Calculated properties

[DFT-r2SCAN] Y2HfN3 (10-12) (space group P-3m1) (remark: on (10−12), N next to Y, H to N and Y): barrier to splitting adsorbed NH3 in r2SCAN = 0.47 eV, transition-state energy for splitting NH3 in r2SCAN = -0.26 eV
[DFT-r2SCAN] Ca3ZnO (100) (space group Pm-3m) (remark: on the Ca2O side of (100), N next to Ca, H to Ca and O): barrier to splitting adsorbed NH3 in r2SCAN = 0.73 eV, barrier to splitting gaseous NH3 in r2SCAN = 0.08 eV, transition-state energy for splitting NH3 in r2SCAN = 0.08 eV
[DFT-r2SCAN] Ca4GeSi (010) (space group Pmc2_1) (remark: on (010), N next to Ca, H to Ca and Si): barrier to splitting adsorbed NH3 in r2SCAN = 0.61 eV, transition-state energy for splitting NH3 in r2SCAN = -0.18 eV
[DFT-r2SCAN] Ti4N5H (130) (space group I4) (remark: on (130), N next to Ti, H to N and Ti): barrier to splitting adsorbed NH3 in r2SCAN = 0.57 eV, transition-state energy for splitting NH3 in r2SCAN = -0.39 eV